{"compound": "antimonselite (Sb2Se3)", "system": "Bi_Se, Wyckoff position 4c, coordinated by 3 Sb at an average distance of 2.87 Å", "method": "r2SCAN+rVV10 with HSE06 band edges", "remark": "a lower state may be missing; a further charge may be stable; this method missed its lab check", "highest thermodynamically stable charge state [e]": 1}
{"compound": "non-crystalline In-Ga oxide of metal composition In:Ga = 2:1", "system": "O atom (bonded to 3 In and 1 Ga; 2.83 Å from the defect) at an O vacancy (charge 0; the missing O was bonded to 2 In and 1 Ga; nearest metals Ga at 1.7 Å, In at 1.9 Å, In at 2.4 Å, In at 3.0 Å and Ga at 3.1 Å)", "method": "r2SCAN", "remark": "not checked against measurements; a learned potential made the glass; with the core hole its sign may differ", "initial-state O 1s binding energy relative to the average for oxygen in the defect-free film [eV]": 0.12, "O 1s binding energy shift in the initial-state approximation, relative to the same atom without the defect [eV]": -0.05}
{"compound": "(Li, B) co-doped layered hexagonal ZnO with 4.17% Li and 4.17% B on the cation sites, layers held flat", "system": "fully relaxed, single Zn44Li2B2O48 SQS", "method": "HSE06 on r2SCAN+rVV10 geometries", "remark": "not checked against measurements", "energy difference from the wurtzite phase, E − E_wurtzite [meV per formula unit]": 135.3}
{"compound": "the gas-phase oxidative addition RuCl4 + N2H4 → Ru(NH2)2Cl4", "method": "transition-state theory with Eckart tunneling on PW6B95-D3(BJ)//ωB97X-D3(BJ)", "remark": "the same calculation in ωB97M-V missed its lab check on rates; a ground state's spin is unsure; spin-contaminated; needs a change of spin, so may be far slower; may be far slower at low pressure; the pair may be trapped as a complex", "log10 of the high-pressure rate constant k_∞ (cm³ molecule⁻¹ s⁻¹) on the triplet potential energy surface at T = 100 °C": -20.5, "log10 of the high-pressure rate constant k_∞ (cm³ molecule⁻¹ s⁻¹) on the triplet potential energy surface at T = 200 °C": -19.0, "log10 of the high-pressure rate constant k_∞ (cm³ molecule⁻¹ s⁻¹) on the triplet potential energy surface at T = 300 °C": -18.0, "log10 of the high-pressure rate constant k_∞ (cm³ molecule⁻¹ s⁻¹) on the triplet potential energy surface at T = 400 °C": -17.2}
{"compound": "reaction Ir(C2H4)2(Cp)* → Ir(C2H4)2* + (Cp)* on Ir(111) precovered with 1.2 (Cp) per nm²", "system": "cell cross-section 1.61 nm^2", "method": "r2SCAN+rVV10//rev-vdW-DF2", "remark": "the same calculation in rev-vdW-DF2 missed its lab check on clean surfaces' barriers; the clean surface's value is doubtful; DFT didn't follow the whole path; it binds differently on the clean surface", "change in apparent activation energy relative to the clean surface, both measured from the gas phase [eV]": 0.60}
{"compound": "ZnO", "system": "(H_i–Cu_Zn) defect complex, spin state with total moment 1 μB for defect charge +1 and 0 μB for defect charge 0", "method": "DD-r2SCAN", "remark": "such values missed their lab check", "classical (Franck-Condon) emission energy for radiative electron capture at charge +1 [eV]": 0.14, "vertical photoionisation energy for electron release from charge state 0 [eV]": 2.11, "vertical emission energy for radiative hole capture at charge state 0 [eV]": 1.24, "vertical optical ionization energy, hole to the valence band, initial charge state +1 [eV]": 3.20}
{"compound": "V_O defect in the interface region of a-La2O3 on a-SiO2", "system": "within a-La2O3, 4.0 Å beyond interface 2, first shell of 4 La", "method": "HSE06", "remark": "one site in one model; the glass itself may hold the carrier; not converged with the cell's size; this method missed its lab check", "-1/-2 trap level above the valence band edge of amorphous La2O3 [eV]": 4.48, "depth of the (-1/-2) defect level below the conduction band edge of amorphous La2O3 [eV]": 0.24, "-1/-2 trap level above the valence band edge of amorphous SiO2 [eV]": 6.58, "depth of the (-1/-2) defect level below the conduction band edge of amorphous SiO2 [eV]": 0.90}
{"compound": "zinc blende ZnS", "space_group": "F-43m", "system": "P_S, spin state with total moment 0 μB for defect charge +1 and 1 μB for defect charge 0", "method": "HISS", "ΔQ in the one-dimensional configuration coordinate diagram (+1/0) [amu^½ Å]": 10.16, "largest shift in atomic position between the relaxed +1 and 0 charge states [Å]": 0.86}
{"compound": "tetragonal (P42/nmc) Hf0.5Zr0.5O2 with Sr on 6.25% of the cation sites and Nb on 12.5% of the cation sites", "system": "stress-free, one quasi-random Hf13Zr13Nb4Sr2O64 cell", "method": "r2SCAN+rVV10", "remark": "this method missed its lab check; the tetragonal cell is distorted, and is tetragonal only on average", "orientationally averaged static dielectric constant, clamped cell": 36.9, "lowest principal static κ at fixed strain": 18.8, "second-largest principal static permittivity at constant strain": 44.8, "highest principal static relative permittivity at constant strain": 46.9}
{"compound": "gas-phase dissociation Y(NH2)(OiPr)2 → Y(OiPr)2 + NH2", "method": "PBE0-D3(BJ)//ωB97X-D3(BJ)", "remark": "not checked against measurements", "D_0 [eV]": 3.85}
{"compound": "NbC", "space_group": "Fm-3m", "system": "Ta migration by the vacancy mechanism, on Nb's site, paired with a vacancy of Nb", "method": "r2SCAN", "net Bader charge of the Ta atom in the transition state [e]": 1.92, "magnetic moment of Ta at the transition state [Bohr magnetons]": 0, "transition-state relaxation volume [Å³]": 5.1, "d_min(Ta-C) at the TS [Å]": 1.98}
{"compound": "non-crystalline In-Ga oxide of metal composition In:Ga = 1:2", "system": "O atom (bonded to 1 In and 2 Ga; to 2 In and 2 Ga without the defect; 3.41 Å from the defect) at interstitial H (charge -1; as a hydroxyl; nearest metals In at 2.5 Å, In at 2.5 Å, In at 2.5 Å, Ga at 2.9 Å and Ga at 3.1 Å)", "method": "LAK on r2SCAN geometries", "remark": "such values missed their lab check; a learned potential made the glass; metals trap two of the electrons, and in HSE06 such forms are almost never as stable as charge +1; includes a lasting rearrangement of the glass", "C_Q (e²qQ/h) of ¹⁷O [MHz]": 5.74}
{"compound": "clean Cu(111) surface", "system": "W atom (in ClO2W; bonded to 2 O and Cl, and to Cu of the surface) of reacted WO2Cl2 (split into ClO2W (on Cu) and Cl (on Cu)), adsorption density 1.14 nm⁻²", "method": "r2SCAN+rVV10", "remark": "other products may be lower", "W-O bond distance [Å]": 1.74, "W-Cl bond distance [Å]": 2.25, "W–Cu(surf) bond length [Å]": 2.45, "height z (z = 0 at the top heavy atom of the adsorbate-free surface) [Å]": 2.2}
{"compound": "SnS-type monolayer of Sn2STe (Sn and S above, Sn and Te below)", "system": "structure relaxed starting from a polar configuration", "method": "HSE06 on r2SCAN+rVV10 geometries", "remark": "not checked against measurements", "calculated band gap E_g [eV]": 1.23}
{"compound": "cubic Y2O3", "space_group": "Ia-3", "system": "iron–vacancy pair moving on the yttrium sublattice, path: the lowest for long-range travel, charge -3", "method": "r2SCAN", "remark": "a rival form or path lies close; the supercell may bias an open shell's anisotropy; not checked against measurements", "rate of change of the diffusion barrier with equibiaxial tensile strain in the (001) plane, lowest value over orientations [meV/%]": -84, "strain derivative of the migration barrier for biaxial strain in the (001) plane (tensile positive), maximum over orientations [meV/%]": 183, "(∂E_m/∂ε)_min over orientations, uniaxial stress along [110], tension positive [meV/%]": -98, "maximum strain derivative of the migration barrier over orientations, uniaxial stress along [110] (tensile strain positive) [meV/%]": 108}
{"compound": "the aqueous cleavage of the Si-N bond of Si(NH2)3-NH2 (a cluster model of silicon nitride) by HF", "system": "6 further explicit waters, etchant at 1 mol/L, an alternative to the lowest path found, associative path", "method": "ωB97M-V/C-PCM//B3LYP-D4", "remark": "this method missed its lab check; ωB97M-V's Si-N barriers are far below those from measured etch rates", "free energy of activation ΔG_act (25 °C, max. rise from reactants or any prior minimum) [kJ/mol]": 36.0}
{"compound": "Ge(110) surface with each topmost Ge atom bonded to one H atom", "system": "etch step (*Ge)(*GeH)2GeF + H2O(g) → (*GeH)2GeF(OH) + *GeH (H2O breaking the Ge-Ge back bond), supercell cross-section 1.36 nm²", "method": "r2SCAN+rVV10", "Ge-O distance at the transition state (a bond that the reaction forms) [Å]": 1.91, "Ge-H distance at the transition state (a bond that the reaction forms) [Å]": 1.84, "oxygen–hydrogen separation in the transition state for the bond that breaks [Å]": 1.20, "scissile Ge–Ge bond length in the transition-state geometry [Å]": 3.72, "lower bound on the imaginary frequency of the transition state [cm-1]": 698}
{"compound": "non-crystalline Ga-Zn oxide of metal composition Ga:Zn = 5:1", "system": "O atom (neighbours Ga at 1.91 Å (which has 4 O), Zn at 2.03 Å (4 O), Ga at 2.13 Å (5 O), Ga at 2.21 Å (5 O); 3.1 Å from the defect) at an O vacancy (charge +2; the missing O was bonded to 2 Ga and 1 Zn; nearest metals Zn at 2.2 Å, Ga at 2.4 Å, Ga at 2.9 Å, Zn at 3.3 Å and Ga at 3.3 Å)", "method": "r2SCAN", "remark": "not checked against measurements; a learned potential made the glass; includes a lasting rearrangement of the glass; without the cell's charged background, about 0.2 eV higher per unit of positive charge; with the core hole its sign may differ", "initial-state O 1s binding energy relative to the average for oxygen in the defect-free film [eV]": 0.23, "O 1s binding energy shift in the initial-state approximation, relative to the same atom without the defect [eV]": 0.62}
{"compound": "4H-SiC", "space_group": "P63mc", "system": "(Mg_Si–Be_Si) defect complex, 4H polytype, charge 0, spin 1, on the hexagonal site of Si and the hexagonal site of Si, about C1 symmetry, nucleus: C with 3 Si at 1.85 to 1.87 Å and 1 Mg at 2.13 Å, with the most spin, mean of 2 alike", "method": "r2SCAN on HSE06 geometries", "remark": "may be spin-contaminated", "net spin within the atom's Voronoi cell [electrons]": 0.435}
{"compound": "gaseous CoH(OH)Cl2", "method": "ωB97M-V//ωB97X-D3(BJ)", "remark": "a species has a lower, rearranged form", "ground-state spin degeneracy 2S+1": 2}
{"compound": "a Ga vacancy near the interface of pseudomorphic Al0.25Ga0.75N on GaN(0001)", "system": "1.0 Å into the GaN from interface 1, the Ga face, (0001), of GaN against Al0.25Ga0.75N, at a site bonded to 4 N", "method": "HSE06", "remark": "one site in one model; a metastable level; a broken-symmetry spin state; this method missed its lab check", "ε_vert(+1→0) − E_VBM(GaN) [eV]": 1.06, "Franck-Condon shift in the final state of the +1 → 0 charge transition [eV]": 0.36, "ε_vert(0→+1) − E_VBM(GaN) [eV]": 0.29, "Franck-Condon shift in the final state of the 0 → +1 charge transition [eV]": 0.41, "ΔQ = (Σ m_i ΔR_i²)^½ between charge states +1 and 0 [amu^½ Å]": 1.6}
{"compound": "MgZnSe2", "space_group": "P-4m2", "system": "B_Se, atomically ordered alloy", "method": "DD-RSH-CAM", "remark": "this charge state isn't settled", "nearest-neighbor B-Zn distance (charge state -2) [Å]": 2.04, "off-center displacement of B (charge state -2) [Å]": 0.06}
{"compound": "acetic acid adsorbed on bare tetragonal SrTiO3(001), TiO2-ended", "system": "coverage 0.83 per nm², intact", "method": "ωB97M-V//r2SCAN+rVV10", "remark": "the real surface's reconstruction is left out; at best metastable, as a reacted form is lower in r2SCAN+rVV10", "electronic adsorption energy ΔE_ads, exothermic negative [eV]": -1.37}
{"compound": "HCHO* decomposition to HCO* and H* on the (110) face of molybdenum carrying 2.3 acetylacetonate groups per square nanometer", "system": "1.75 nm² cell, acac: acetylacetonate", "method": "RPBE//rev-vdW-DF2", "remark": "the layer rearranges into a higher form than its reference, and a lower one may exist; the layer has a lower arrangement that the search missed", "reverse activation energy relative to the separately adsorbed products [eV]": 0.59}